compound & space group & system & method & remark & result \\
\hline
interfacial Cu replacing Al in the CSL-matched Al3Sc(111)/AlN(000-1) interface with N-terminated wurtzite AlN & - & interfacial solute density of one atom per 1.16 nm², 4:13 surface cells in coincidence at 13.9°, AlN side strained by 3.2% and 3.2% & RPBE & not checked against measurements; an idealized interface, with no sites tried inside the AlN & energy change on moving the solute from a substitutional site in bulk Al3Sc to the most stable segregation site -0.08 eV \\
CH2CHCCH on the Si/Ti-terminated C54 TiSi2(131) surface (a < b < c setting) & - & - & r2SCAN+rVV10//rev-vdW-DF2 & the same calculation in rev-vdW-DF2 missed its lab check on binding energies & harmonic ΔG_ads at 200 °C, 10 Pa -2.30 eV; harmonic ΔG_ads at 300 °C, 10 Pa -2.00 eV; harmonic ΔG_ads at 400 °C, 10 Pa -1.70 eV \\
GaN & - & Fe–H defect pair (Fe_{Ga}–H_{i}), spin magnetic moments of 5 and 4 μB in charge states +1 and 0, respectively, metastable in charge state 0 & HSE & a lower electronic state was found; from an extrapolated curve; such barriers missed their lab check, and real ones can be far lower & ΔEb for electron capture, q = +1 (classical, from potential energy curves along the configuration coordinate) 0.16 eV \\
hydrogen interstitial defect in amorphous In-Si-Zn oxide of metal composition In:Si:Zn = 3:1:2 & - & sample-averaged, Fermi level at the conduction band minimum (n-type limit), ½H2 reference & HSE06 (relaxed in HSE06) & a learned potential made the glass; the activation energy is too high, to judge by measurements on In-Ga-Zn oxides & E_form,min + E_mig (long-range), charge +1 0.29 eV \\
the aqueous cleavage of the Si-O bond of Si(CH2OH)(OH)2-OSiH3 (a cluster model of a low-k film or a silane's monolayer) by acid hydrolysis with H3O⁺ & - & 3 further explicit waters, etchant at 1 mol/L, associative path & B3LYP-D4/C-PCM & this method missed its lab check; probably too high, as the hydronium must stay beside the bond & rise in G at 25 °C evaluated between the same two points as the ωB97M-V barrier 91.9 kJ/mol \\
bare Al(111) & - & surface Al atom (bonded to 7 Al, and to Cl and W of the adsorbate; 0.3 Å above the adsorbate-free surface's top heavy atom) beside intact adsorbed WCl5, coverage 0.91 per nm² & RPBE ΔSCF on r2SCAN+rVV10 geometries & its lab check passed, but had no case like this; may be in another magnetic state & EB(Al 2p3/2) (EF = 0, calibrated to one experimental line) 73.02 eV; Al 2p3/2 CLS relative to the substrate component 0.37 eV \\
isolated Re adatom on Ir(111) & - & unreacted with the surface & GGA-PBEsol & the same calculation in r2SCAN+rVV10 missed its lab check & energy released on adsorbing a free atom from vacuum (positive if exothermic) 6.31 eV \\
W(CH3)4F2···Al(CH3)2F product complex formed by gas-phase ligand exchange between W(CH3)3F3 and Al(CH3)3 & - & total electron spin 0 & PW6B95-D3(BJ)//ωB97X-D3(BJ) & not checked against measurements & enthalpy relative to the separated reactants at 298 K -164.1 kJ/mol \\
a shorted capacitor of polar (Pca21) HfO2 (001) between Ti-ended TiN(111) electrodes & - & 8 cation planes thick, rock-salt TiN strained to fit the film, abrupt single-domain model, polarization counted from cubic fluorite, with 1/2 O removed and 1/2 N added for each outermost cation at its top interface & r2SCAN+rVV10 & not checked against measurements & energy per unit area for upward polarization relative to downward -0.08 J m⁻²; V_top for equally stable P↑ and P↓ states (first order) 0.08 V \\
bare TiN(100) & - & one impact of a neutral 50 eV Ar atom, incident at 75° from the normal, on a line that passes 1.24 Å from N at the top and 1.97 Å from Ti 0.2 Å below the top, slab at 0 K, depths below the host's highest atom, negative above it & r2SCAN molecular dynamics & one trajectory, not a mean & ΔPE at 25.9 fs -0.04 eV; ΔPE at 30.1 fs 0.02 eV; ΔPE at 59.6 fs 1.67 eV; ΔPE at 70 fs 5.05 eV; ΔPE at 86 fs 4.83 eV; ΔPE at 121.9 fs 3.13 eV \\
zinc-doped GaP (F-43m) with a dopant concentration of 7.7×10²⁰ atoms/cm³ (3.12% of the gallium replaced) & - & periodically doped with neutral impurities, r2SCAN cell parameters from before doping, excluding SOC & HSE06 on r2SCAN geometries & not checked against measurements & E_VBM − EF 0.216 eV; E_CBM − EF 2.430 eV \\
rutile GeO2 & - & Hg on the Ge site (Hg_{Ge}), charge -1, spin 1/2, about D2h symmetry, nucleus: Hg with 6 O at 2.09 to 2.15 Å, part of the defect and with the most spin & r2SCAN on HSE06 geometries & the isotropic part lacks core polarization & isotropic ¹⁹⁹Hg hyperfine coupling a -1101 MHz; anisotropic ¹⁹⁹Hg hyperfine constant b (A∥ = a + 2b) -176 MHz \\
amorphous In-Ga oxide (In:Ga = 1:1) & - & Ga atom (neighbours O at 1.81, 1.83, 1.83 and 1.84 Å; nearest metal Ga at 3.10 Å; 2.43 Å from the defect) at interstitial H (charge +1; as a hydroxyl; nearest metals Ga at 2.4 Å, Ga at 2.5 Å, In at 2.6 Å, In at 2.6 Å and In at 2.7 Å) & HSE06 ΔSCF on r2SCAN geometries & not checked against measurements; a learned potential made the glass; without the cell's charged background, about 0.2 eV higher per unit of positive charge & gallium 2p core-level binding energy minus its mean value in the film without defects 0.23 eV \\
gaseous IrO(OH)2 & - & name: dihydroxooxoiridium & binary-encounter-Bethe (BEB) theory on G0W0 levels//ωB97X-D3(BJ) & not checked against measurements & k_ion (Maxwellian electrons, kBT = 2 eV) 2.7e-16 m³/s; k_ion (Maxwellian electrons, kBT = 3 eV) 2.2e-15 m³/s; k_ion (Maxwellian electrons, kBT = 5 eV) 1.4e-14 m³/s; k_ion (Maxwellian electrons, kBT = 10 eV) 7.4e-14 m³/s \\
BiSbTe3 & P2/m, no. 10 & Sr on the Sb site (Sr_{Sb}), atomically ordered alloy & DD-RSH-CAM & this method missed its lab check & highest stable charge state 0.00 e; lowest stable charge state -1 e \\
fluorinated m-ZrO2(-111), F areal density 18.0 × 10¹⁴ cm⁻² & - & reaction ZrBr3* + F* → Zr vacancy + ZrFBr3(g) at a top Zr atom (originally bonded to 6 F; already out on the surface, 6.4 Å from its lattice site), on a reconstructed surface, cell area 1.33 nm² & RPBE//r2SCAN+rVV10 & not checked against measurements; the surface has many rebuilt forms, and lower ones may exist; the surface is metastable, as it has a lower form & energy required for desorption of the etch product 0.84 eV \\
gaseous Cl2O & - & name: dichlorine monoxide & binary-encounter-Bethe (BEB) theory on G0W0 levels//ωB97X-D3(BJ) & not checked against measurements & total electron-impact ionization cross section Q_ion(100 eV) 7.92 Å²; total electron-impact ionization cross section Q_ion(200 eV) 6.36 Å²; total electron-impact ionization cross section Q_ion(500 eV) 3.76 Å²; total electron-impact ionization cross section Q_ion(1000 eV) 2.28 Å² \\
Cl2 on the clean bixbyite Y2O3(111) surface & - & coverage 0.52 per nm², reacted: split into Cl (on O) and Cl (on Y), 1 Cl-Cl bond opened & HSE06-D3//r2SCAN+rVV10 & not checked against measurements; other products may be lower & adsorption energy of the reacted state relative to the gas-phase molecule (negative if exothermic) -2.90 eV \\
amorphous indium gallium zinc oxide with an atomic ratio of In:Ga:Zn = 5:1:6 & - & In atom (bonded to 4 O; to 5 O without the defect; 2.31 Å from the defect) at an O vacancy (charge +2; the missing O was bonded to 2 In and 2 Zn; nearest metals Zn at 2.1 Å, In at 2.2 Å, In at 2.3 Å, Zn at 2.4 Å and Zn at 3.2 Å) & HSE06 on r2SCAN geometries & such values missed their lab check, which had only other elements; a learned potential made the glass & ¹¹⁵In quadrupole coupling C_Q (eQV_zz/h) -230 MHz \\
amorphous Ga2O3 & - & O atom (bonded to 3 Ga; 3.24 Å from the defect) at an O vacancy holding two H (charge +2; as one H on metal and a hydroxyl; the missing O was bonded to 3 Ga; nearest metals Ga at 1.7 Å, Ga at 2.1 Å, Ga at 2.9 Å, Ga at 3.3 Å and Ga at 3.4 Å) & HSE06 on r2SCAN geometries & such values missed their lab check; a learned potential made the glass & ¹⁷O quadrupole coupling constant (C_Q) 5.71 MHz \\
interstitial hydrogen in amorphous tin zinc oxide (Sn:Zn = 1:2) & - & realization no. 2 of the 154-atom cell & HSE06 (relaxed in HSE06) + transition-state theory with r2SCAN prefactors & a learned potential made the glass; the activation energy is too high, to judge by measurements on In-Ga-Zn oxides & common logarithm of the defect's effective diffusion coefficient in cm² s⁻¹, 100 °C, EF = EC, trapping at charge -1 included -16.0; common logarithm of the defect's effective diffusion coefficient in cm² s⁻¹, 200 °C, EF = EC, trapping at charge -1 included -12.6; common logarithm of the defect's effective diffusion coefficient in cm² s⁻¹, 300 °C, EF = EC, trapping at charge -1 included -10.4; common logarithm of the defect's effective diffusion coefficient in cm² s⁻¹, 400 °C, EF = EC, trapping at charge -1 included -8.9 \\
LuAl3 & Pm-3m, no. 221 & C–vacancy defect pair (C_{i}–V_{Lu}) & LAK + defect scattering theory & not checked against measurements & dilute-limit defect resistivity per at.% 21.6 μΩ cm per at.% \\
clean NiAl(110) & - & surface Ni atom (bonded to 6 Al and 4 Ni, and to Mg of the adsorbate; 0.1 Å below the adsorbate-free surface's top heavy atom; one of 2 alike) beside adsorbed MgCp2 (with a ligand detached from its metal), at a coverage of 1.08/nm² & PBEsol ΔSCF on r2SCAN+rVV10 geometries & its lab check passed, but had no case like this; partly dissociated, with a bond stretched by over 18% & EB(Ni 2p3/2) (EF = 0, calibrated to one experimental line) 852.67 eV; Ni 2p3/2 CLS relative to the substrate component -0.20 eV \\
SiHCl3 adsorbate on the (110) face of chlorinated rutile TiO2, 2.6 terminal Cl/nm² and 2.6 bridging Cl/nm² & - & adsorbed as the whole molecule, 0.87 per square nanometre & HSE06-D3//r2SCAN+rVV10 & not checked against measurements; depends on the slab's thickness & adsorption energy (negative if bound) -0.87 eV \\